DFT results

1. Ta7Mo (Cmmm), -2.4% biaxial strain in the (010) plane, other dimensions held: TPSS density of electronic states g(E) within roughly 0.2 eV on either side of the Fermi level 1.110 states/eV per atom
2. Cu2ZnGeSe2Te2 (Fmm2): r2SCAN meta-GGA density of electronic states g(E) within roughly 0.2 eV on either side of the Fermi level 0.075 states/eV per atom
3. TiIrPt (P63/mmc): WC+SOC density of electronic states g(E) within roughly 0.2 eV on either side of the Fermi level 0.641 states/eV per atom
4. beta1-Cu3Al (Fm-3m), +2% biaxial strain in the (111) plane, other dimensions held: DFT-LDA density of electronic states g(E) within roughly 0.2 eV on either side of the Fermi level 0.259 states/eV per atom, average electron speed at the Fermi level 12.01 10⁵ m/s, energy relative to the unstrained structure 11.76 meV/atom, ⟨σ∥⟩ (tension positive) 7.790 GPa
5. WNb2VC4 (Pmm2): HSE06 hybrid DFT density of electronic states g(E) within roughly 0.2 eV on either side of the Fermi level 0.523 states/eV per atom
6. SrPtGa (P63/mmc): MS2 density of electronic states g(E) within roughly 0.2 eV on either side of the Fermi level 0.576 states/eV per atom
7. ZrMo3C2N2 (Pmmm): TM density of electronic states g(E) within roughly 0.2 eV on either side of the Fermi level 0.668 states/eV per atom
8. InSbNAs (R3m): TASK density of electronic states g(E) within roughly 0.2 eV on either side of the Fermi level 0.332 states/eV per atom
9. CdPdAu6 (I4/mmm), at 6 GPa: HSE06 hybrid DFT density of electronic states g(E) within roughly 0.2 eV on either side of the Fermi level 0.270 states/eV per atom
10. Pd5Ag (P4/mmm): DFT (PBEsol) density of electronic states g(E) within roughly 0.2 eV on either side of the Fermi level 1.639 states/eV per atom, isotropically averaged Drude plasma energy 5.573 eV, bare in-plane plasma frequency ωp,ab 5.906 eV, Drude ħω_p (c-axis component) 4.837 eV, (ρλ)_avg over directions 7.319 10⁻¹⁶ Ω m², basal-plane ρλ 6.098 10⁻¹⁶ Ω m²
11. HfAg2 (P4/nmm): TM (remark: doubtful) density of electronic states g(E) within roughly 0.2 eV on either side of the Fermi level 0.352 states/eV per atom
12. LaInGa (P3m1): HSE06 hybrid DFT density of electronic states g(E) within roughly 0.2 eV on either side of the Fermi level 0.399 states/eV per atom, average electron speed at the Fermi level 6.104 10⁵ m/s, Hill shear modulus 45.43 GPa, Young's modulus (Voigt–Reuss–Hill average) 108.9 GPa, C11 140.7 GPa, C12 34.62 GPa
13. Mn3Si (P63/mmc), on the lattice of Mn3Ge: DFT-LDA density of electronic states g(E) within roughly 0.2 eV on either side of the Fermi level 1.176 states/eV per atom, spin polarisation of the electronic states near the Fermi level 30.56 %, largest local magnetic moment (spin contribution) 1.634 μB; vs experimental value: unstrained Mn3Si (D0_3, Fm-3m): ordered moment 0.19 μB (for Mn, 4.2 K, B/D sites)
14. TiIrCoAl (F-43m): MN12-SX density of electronic states g(E) within roughly 0.2 eV on either side of the Fermi level 0.190 states/eV per atom, spin polarisation of the electronic states near the Fermi level 100 %, largest local magnetic moment (spin contribution) 1.594 μB
15. Nb3N (P-6m2): DFT (PBEsol) density of electronic states g(E) within roughly 0.2 eV on either side of the Fermi level 0.715 states/eV per atom, average electron speed at the Fermi level 4.029 10⁵ m/s
16. GaInSb2Te6 (Imm2): HISS density of electronic states g(E) within roughly 0.2 eV on either side of the Fermi level 0.314 states/eV per atom
17. TaPtS3Se (P3m1): SCAN+rVV10 density of electronic states g(E) within roughly 0.2 eV on either side of the Fermi level 0.627 states/eV per atom
18. Zr2Cd (I4/mmm): LDA+SOC density of electronic states g(E) within roughly 0.2 eV on either side of the Fermi level 0.910 states/eV per atom, average electron speed at the Fermi level 3.215 10⁵ m/s
19. ScRh2Ni (P4/mmm): DFT (PBEsol) density of electronic states g(E) within roughly 0.2 eV on either side of the Fermi level 1.063 states/eV per atom, average electron speed at the Fermi level 3.416 10⁵ m/s, Hill shear modulus 88.46 GPa, Young's modulus (Voigt–Reuss–Hill average) 230.7 GPa, C11 281.3 GPa, C12 145.3 GPa
20. 1T-PdSe2: HSE06+D3(BJ) density of electronic states g(E) within roughly 0.2 eV on either side of the Fermi level 0.302 states/eV per atom, average electron speed at the Fermi level 5.609 10⁵ m/s
21. ZrPt (Pmma): DFT-LDA density of electronic states g(E) within roughly 0.2 eV on either side of the Fermi level 0.792 states/eV per atom, average electron speed at the Fermi level 4.241 10⁵ m/s
22. TaRh7 (Fm-3m): SCAN density of electronic states g(E) within roughly 0.2 eV on either side of the Fermi level 0.894 states/eV per atom
23. rutile MoO2 (P42/mnm), +2.4% shear strain between [110] and [001]: r2SCAN meta-GGA density of electronic states g(E) within roughly 0.2 eV on either side of the Fermi level 0.209 states/eV per atom, spin polarisation of the electronic states near the Fermi level 100 %, largest local magnetic moment (spin contribution) 1.367 μB, energy relative to the unstrained structure 2.144 meV/atom, shear stress σs 2.508 GPa
24. TiAu4Zn3 (P4/mmm): HSE06 hybrid DFT density of electronic states g(E) within roughly 0.2 eV on either side of the Fermi level 0.385 states/eV per atom
25. B19 TiPt (Pmma): HISS density of electronic states g(E) within roughly 0.2 eV on either side of the Fermi level 0.636 states/eV per atom, average electron speed at the Fermi level 4.485 10⁵ m/s
26. Zr4CO3 (P2/m), on the lattice of Zr4CN3: r2SCAN meta-GGA density of electronic states g(E) within roughly 0.2 eV on either side of the Fermi level 0.339 states/eV per atom
27. Sr3PdAs4 (Immm): DFT (PBEsol) density of electronic states g(E) within roughly 0.2 eV on either side of the Fermi level 0.300 states/eV per atom, Hill shear modulus 25.36 GPa, Young's modulus (Voigt–Reuss–Hill average) 65.72 GPa, νH 0.296, polycrystalline P-wave velocity 4.077 km/s, polycrystalline transverse sound velocity 2.195 km/s
28. Ti (Fddd): r2SCAN+SOC density of electronic states g(E) within roughly 0.2 eV on either side of the Fermi level 1.913 states/eV per atom, average electron speed at the Fermi level 2.390 10⁵ m/s
29. Ti4TaCo3 (P4/mmm), +0.8% uniaxial strain along [110]: DFT (PBEsol) density of electronic states g(E) within roughly 0.2 eV on either side of the Fermi level 1.012 states/eV per atom, energy relative to the unstrained structure 0.339 meV/atom, uniaxial stress (tension positive) 1.085 GPa
30. cubic perovskite BaNbO3 (Pm-3m), at 5 GPa: PBEsol+SOC density of electronic states g(E) within roughly 0.2 eV on either side of the Fermi level 0.238 states/eV per atom
31. A15 V3Au, on the lattice of V3Ga: HSE06 hybrid DFT density of electronic states g(E) within roughly 0.2 eV on either side of the Fermi level 0.476 states/eV per atom, spin polarisation of the electronic states near the Fermi level 45.88 %, largest local magnetic moment (spin contribution) 0.646 μB
32. Nb2VAlN2 (Imm2): HISS (remark: doubtful: the average over energy may be far from the value at the Fermi level itself, and can even change the other way) density of electronic states g(E) within roughly 0.2 eV on either side of the Fermi level 0.384 states/eV per atom